Computed values

formula	space group	system	method	remark	isotropic ²⁷Al hyperfine coupling a [MHz]	axial ²⁷Al hyperfine coupling b (A∥ = a + 2b) [MHz]
InGaZnO4	P2/m, No. 10	complex of the Ga vacancy and an Al dopant on a Ga site (V_Ga–Al_Ga), Ga and Zn ordered in rows, charge -2, spin 1/2, about Cs symmetry, nucleus: Al with 5 O at 1.81 to 1.91 Å, part of the defect, 1.83 Å from the atom with the most spin	HSE06	the isotropic part lacks core polarization	-28.1	0.91